Simulation summary

| formula | symmetry | case | functional | remark | formation energy [eV per atom] |
|---|---|---|---|---|---|
| monoclinic Cu$_4$Zn$_2$Si$_2$S$_6$TeSe | #6 | - | DFT (PBEsol) | - | -0.5 |
| tetragonal ScRhAu$_2$ | #119 | - | PET-OMat-S (machine-learned potential) | - | -0.6 |
| InAl5N3As3 | Cm | - | r2SCAN+SOC | doubtful: it includes the strain energy of another functional's geometry | -0.6 |
| cubic Rh$_2$NiAl | #225 | - | PET-OMat-S (machine-learned potential) | - | -0.5 |
| PbSb2O6-type CaSb2O6 | P-31m | - | r2SCAN meta-GGA | - | -2.1 |
| monoclinic MoVS$_3$Se | #6 | freestanding sheet, 1 layer | HSE06+D3(BJ) | doubtful: it includes the strain energy of another functional's geometry | -0.8 |
| Nb4VMn5 | P4/mmm | - | HSE06 hybrid DFT | doubtful: it includes the strain energy of another functional's geometry | 0.5 |
| monoclinic Zr$_5$NO$_2$ | #15 | - | r2SCAN+rVV10 | - | -2.0 |
| orthorhombic TiRu$_6$Si$_5$ | #65 | - | PET-OMat-S (machine-learned potential) | - | -0.7 |
| monoclinic Sr$_4$SiGe$_3$F$_4$ | #6 | - | AM05 | doubtful: it includes the strain energy of another functional's geometry | -2.1 |
| tetragonal Na$_3$GaI$_4$ | #139 | - | r2SCAN+SOC | doubtful: it includes the strain energy of another functional's geometry | -1.3 |
| monoclinic In$_2$Al$_2$SeS$_3$ | #8 | - | SevenNet-0 (machine-learned potential) | - | -0.8 |